Within r2SCAN meta-GGA, CuZn6Ga2 in Immm, #71 is found to have a 3d orbital population per Cu atom (occupied states) of 9.8, an EF-referenced center of mass of the occupied Cu 3d partial DOS of -3.46 eV, a 3d orbital population per Zn atom (occupied states) of 10, an EF-referenced center of mass of the occupied Zn 3d partial DOS of -7.47 eV, a 4s orbital population per Ga atom (occupied states) of 1.6 and an EF-referenced center of mass of the occupied Ga 4s partial DOS of -6.67 eV.
Within r2SCAN meta-GGA, CaY5Ag4 in P4/mmm, #123 is found to have a 4d orbital population per Y atom (occupied states) of 2.1, an EF-referenced center of mass of the occupied Y 4d partial DOS of -1.65 eV, a 4d orbital population per Ag atom (occupied states) of 9.7 and an EF-referenced center of mass of the occupied Ag 4d partial DOS of -5.25 eV.
Within r²SCAN+rVV10, tantalum(V) fluoride in C2/m, #12 is found to have a 5d orbital population per Ta atom (occupied states) of 2.0, a DOS-weighted average of E − E_VBM over occupied Ta 5d states of -2.90 eV, a 2p orbital population per F atom (occupied states) of 5.5 and a DOS-weighted average of E − E_VBM over occupied F 2p states of -1.52 eV.
Within r2SCAN meta-GGA, AuAsOSe in P2_1, #4 is found to have a 2p orbital population per O atom (occupied states) of 4.8, a DOS-weighted average of E − E_VBM over occupied O 2p states of -4.45 eV, a 4p orbital population per Se atom (occupied states) of 4.4 and a DOS-weighted average of E − E_VBM over occupied Se 4p states of -2.93 eV.
ScPd7Te2 in I4/mmm, #139 was studied in r2SCAN meta-GGA, where its 3d orbital population per Sc atom (occupied states) equals 1.6, its EF-referenced center of mass of the occupied Sc 3d partial DOS equals -2.92 eV, its 4d orbital population per Pd atom (occupied states) equals 9.3, its EF-referenced center of mass of the occupied Pd 4d partial DOS equals -3.11 eV, its 5s orbital population per Te atom (occupied states) equals 1.7 and its EF-referenced center of mass of the occupied Te 5s partial DOS equals -12.76 eV.
CaYPd4 in F-43m, #216 was studied in r2SCAN meta-GGA, where its 4d orbital population per Y atom (occupied states) equals 2.0, its EF-referenced center of mass of the occupied Y 4d partial DOS equals -2.50 eV, its 4d orbital population per Pd atom (occupied states) equals 9.4 and its EF-referenced center of mass of the occupied Pd 4d partial DOS equals -2.93 eV.
C17H17BrO3 in P-1, #2 was studied in r²SCAN+rVV10, where its 4p orbital population per Br atom (occupied states) equals 5.0 and its DOS-weighted average of E − E_VBM over occupied Br 4p states equals -2.37 eV.
ordered SrIn0.5Ga3.5 in P-4m2, #115 was studied in r2SCAN meta-GGA, where its 4p orbital population per Ga atom (occupied states) equals 2.3 and its EF-referenced center of mass of the occupied Ga 4p partial DOS equals -3.41 eV.
Within r²SCAN+rVV10, C8H12Cl2O4 in P2_1/c, #14 is found to have a 3p orbital population per Cl atom (occupied states) of 5.1 and a DOS-weighted average of E − E_VBM over occupied Cl 3p states of -1.64 eV.
BaLa3Au4 in Pm, #6 was studied in r2SCAN meta-GGA, where its 5p orbital population per Ba atom (occupied states) equals 5.9, its EF-referenced center of mass of the occupied Ba 5p partial DOS equals -13.89 eV, its 5d orbital population per La atom (occupied states) equals 2.3, its EF-referenced center of mass of the occupied La 5d partial DOS equals -2.17 eV, its 4f orbital population per La atom (occupied states) equals 0.2 and its EF-referenced center of mass of the occupied La 4f partial DOS equals -2.30 eV.
Within r2SCAN meta-GGA, V2RhPd in P4/mmm is found to have a 3d orbital population per V atom (occupied states) of 3.8, an EF-referenced center of mass of the occupied V 3d partial DOS of -1.76 eV, a 4d orbital population per Rh atom (occupied states) of 8.2, an EF-referenced center of mass of the occupied Rh 4d partial DOS of -3.30 eV, a 4d orbital population per Pd atom (occupied states) of 9.2 and an EF-referenced center of mass of the occupied Pd 4d partial DOS of -3.81 eV.
K4Mg3F10 in I4/mmm, #139 was studied in r2SCAN meta-GGA, where its 3p orbital population per K atom (occupied states) equals 6.0, its DOS-weighted average of E − E_VBM over occupied K 3p states equals -9.38 eV, its 2p orbital population per F atom (occupied states) equals 5.8 and its DOS-weighted average of E − E_VBM over occupied F 2p states equals -1.11 eV.
Sr2Pd4Zn3Ge in P-4m2, #115 was studied in r2SCAN meta-GGA, where its 4p orbital population per Ge atom (occupied states) equals 3.3 and its EF-referenced center of mass of the occupied Ge 4p partial DOS equals -2.97 eV.
HfCr3Pt12 in P4/mmm, #123 was studied in r2SCAN meta-GGA, where its 5d orbital population per Hf atom (occupied states) equals 2.9, its EF-referenced center of mass of the occupied Hf 5d partial DOS equals -3.95 eV, its 3d orbital population per Cr atom (occupied states) equals 4.9, its EF-referenced center of mass of the occupied Cr 3d partial DOS equals -2.04 eV, its 5d orbital population per Pt atom (occupied states) equals 8.9 and its EF-referenced center of mass of the occupied Pt 5d partial DOS equals -3.64 eV.
C4H32N2O20P4Zn in P-1, #2 was studied in r²SCAN+rVV10, where its 2p orbital population per N atom (occupied states) equals 3.9, its DOS-weighted average of E − E_VBM over occupied N 2p states equals -6.68 eV, its 1s orbital population per H atom (occupied states) equals 0.4, its DOS-weighted average of E − E_VBM over occupied H 1s states equals -6.11 eV, its 3d orbital population per Zn atom (occupied states) equals 10 and its DOS-weighted average of E − E_VBM over occupied Zn 3d states equals -3.16 eV.
Within r2SCAN meta-GGA, Zn8GaAl2 in C2/m, #12 is found to have a 3d orbital population per Zn atom (occupied states) of 10, an EF-referenced center of mass of the occupied Zn 3d partial DOS of -7.91 eV, a 4s orbital population per Ga atom (occupied states) of 1.7, an EF-referenced center of mass of the occupied Ga 4s partial DOS of -6.60 eV, a 4p orbital population per Ga atom (occupied states) of 3.3 and an EF-referenced center of mass of the occupied Ga 4p partial DOS of -4.04 eV.
ScTiRhPt in F-43m, #216 was studied in r2SCAN meta-GGA, where its 3d orbital population per Sc atom (occupied states) equals 1.8, its EF-referenced center of mass of the occupied Sc 3d partial DOS equals -3.23 eV, its 3d orbital population per Ti atom (occupied states) equals 2.8, its EF-referenced center of mass of the occupied Ti 3d partial DOS equals -2.57 eV, its 4d orbital population per Rh atom (occupied states) equals 8.4 and its EF-referenced center of mass of the occupied Rh 4d partial DOS equals -3.03 eV.
Within r2SCAN meta-GGA, TiCo4Ga in F-43m, #216 is found to have a 4p orbital population per Ga atom (occupied states) of 2.8 and an EF-referenced center of mass of the occupied Ga 4p partial DOS of -3.90 eV.
Within r2SCAN meta-GGA, Cr4PuSe8 in R-3m, #166 is found to have a 3d orbital population per Cr atom (occupied states) of 4.7, an EF-referenced center of mass of the occupied Cr 3d partial DOS of -2.15 eV, a 6d orbital population per Pu atom (occupied states) of 2.2, a 5f orbital population per Pu atom (occupied states) of 5.3, an EF-referenced center of mass of the occupied Pu 5f partial DOS of -1.38 eV and a 4p orbital population per Se atom (occupied states) of 4.5.
Sr2InTeO6 in P2_1/c, #14 was studied in r2SCAN meta-GGA, where its 5s orbital population per In atom (occupied states) equals 0.6, its EF-referenced center of mass of the occupied In 5s partial DOS equals -7.07 eV, its 5p orbital population per In atom (occupied states) equals 0.7, its EF-referenced center of mass of the occupied In 5p partial DOS equals -6.04 eV, its 5s orbital population per Te atom (occupied states) equals 1.1 and its EF-referenced center of mass of the occupied Te 5s partial DOS equals -10.26 eV.
Pd5Bi4 in I4/m, #87 was studied in r2SCAN meta-GGA, where its 4d orbital population per Pd atom (occupied states) equals 9.3, its EF-referenced center of mass of the occupied Pd 4d partial DOS equals -2.97 eV, its 6s orbital population per Bi atom (occupied states) equals 1.8, its EF-referenced center of mass of the occupied Bi 6s partial DOS equals -10.99 eV, its 6p orbital population per Bi atom (occupied states) equals 3.1 and its EF-referenced center of mass of the occupied Bi 6p partial DOS equals -3.09 eV.
RhPt6Ga in Fmmm, #69 was studied in r2SCAN meta-GGA, where its 4p orbital population per Ga atom (occupied states) equals 2.2 and its EF-referenced center of mass of the occupied Ga 4p partial DOS equals -4.74 eV.
Within r²SCAN+rVV10, C2H12F5N6Sb in C2/m is found to have a 2p orbital population per N atom (occupied states) of 4.2, a DOS-weighted average of E − E_VBM over occupied N 2p states of -4.93 eV, a 1s orbital population per H atom (occupied states) of 0.5, a DOS-weighted average of E − E_VBM over occupied H 1s states of -7.38 eV, a 2p orbital population per F atom (occupied states) of 5.6 and a DOS-weighted average of E − E_VBM over occupied F 2p states of -3.15 eV.
Within r²SCAN+rVV10, C7H8N2OS in P2_1/c, #14 is found to have a 2p orbital population per N atom (occupied states) of 3.6, a DOS-weighted average of E − E_VBM over occupied N 2p states of -4.92 eV, a 3p orbital population per S atom (occupied states) of 3.7 and a DOS-weighted average of E − E_VBM over occupied S 3p states of -3.47 eV.
Within r²SCAN+rVV10, BaAgBi in P-6m2 is found to have a 6p orbital population per Bi atom (occupied states) of 4.6 and an EF-referenced center of mass of the occupied Bi 6p partial DOS of -2.17 eV.
Mo2Pd4Pt3 in P-1 was studied in r2SCAN meta-GGA, where its 4d orbital population per Mo atom (occupied states) equals 5.1, its EF-referenced center of mass of the occupied Mo 4d partial DOS equals -2.87 eV, its 4d orbital population per Pd atom (occupied states) equals 9.2, its EF-referenced center of mass of the occupied Pd 4d partial DOS equals -3.21 eV, its 5d orbital population per Pt atom (occupied states) equals 8.9 and its EF-referenced center of mass of the occupied Pt 5d partial DOS equals -3.66 eV.
Within r2SCAN meta-GGA, Ti5Co6In in Cmmm, #65 is found to have a 3d orbital population per Ti atom (occupied states) of 2.9, an EF-referenced center of mass of the occupied Ti 3d partial DOS of -2.30 eV, a 3d orbital population per Co atom (occupied states) of 7.8, an EF-referenced center of mass of the occupied Co 3d partial DOS of -2.43 eV, a 5s orbital population per In atom (occupied states) of 1.2 and an EF-referenced center of mass of the occupied In 5s partial DOS of -6.91 eV.
Within r²SCAN+rVV10, La6PSe3S2 in C2/m, #12 is found to have a 5d orbital population per La atom (occupied states) of 2.1, a 4f orbital population per La atom (occupied states) of 0.2, an EF-referenced center of mass of the occupied La 4f partial DOS of -2.41 eV, a 3p orbital population per P atom (occupied states) of 3.7, an EF-referenced center of mass of the occupied P 3p partial DOS of -2.77 eV and a 4p orbital population per Se atom (occupied states) of 4.5.
Within r2SCAN meta-GGA, Hf2Pd3CuAl2 in P3m1, #156 is found to have a 5d orbital population per Hf atom (occupied states) of 2.9, an EF-referenced center of mass of the occupied Hf 5d partial DOS of -2.67 eV, a 4d orbital population per Pd atom (occupied states) of 9.2, an EF-referenced center of mass of the occupied Pd 4d partial DOS of -4.10 eV, a 3d orbital population per Cu atom (occupied states) of 9.6 and an EF-referenced center of mass of the occupied Cu 3d partial DOS of -3.61 eV.
Within r2SCAN meta-GGA, NbPt8 in I4/mmm, #139 is found to have a 4d orbital population per Nb atom (occupied states) of 4.0, an EF-referenced center of mass of the occupied Nb 4d partial DOS of -3.97 eV, a 5d orbital population per Pt atom (occupied states) of 8.9 and an EF-referenced center of mass of the occupied Pt 5d partial DOS of -3.59 eV.
Tl2OsO2F4 in C2/m, #12 was studied in r2SCAN meta-GGA, where its 2p orbital population per O atom (occupied states) equals 4.6, its DOS-weighted average of E − E_VBM over occupied O 2p states equals -3.62 eV, its 2p orbital population per F atom (occupied states) equals 5.6 and its DOS-weighted average of E − E_VBM over occupied F 2p states equals -4.42 eV.
LaRh2SnP in P4/nmm, #129 was studied in r2SCAN meta-GGA, where its 5s orbital population per Sn atom (occupied states) equals 1.3, its EF-referenced center of mass of the occupied Sn 5s partial DOS equals -8.05 eV, its 5p orbital population per Sn atom (occupied states) equals 2.7, its EF-referenced center of mass of the occupied Sn 5p partial DOS equals -3.64 eV, its 3p orbital population per P atom (occupied states) equals 3.5 and its EF-referenced center of mass of the occupied P 3p partial DOS equals -4.65 eV.